PBE run on WCrO4 (Cmmm), +1% uniaxial strain along [001] finished: near-Fermi-level density of states (DOS, window half-width ≈ 0.4 eV) = 0.202 states/eV per atom, largest local magnetic moment (spin contribution) = 2.697 Bohr magnetons, strain energy = 0.701 meV/atom, longitudinal stress in uniaxial tension (+) or compression (−) = 1.977 GPa